First-principles data

1. NaAlP2Se3S3 in P1: r2SCAN+D3(BJ) (remark: without LO-TO splitting) highest optical phonon frequency at Γ 550 cm-1
2. Hf2V2CN3 in Pmm2: PET-OMat-S (machine-learned potential) lowest zone-centre optic mode frequency (negative when imaginary) -116.0 cm-1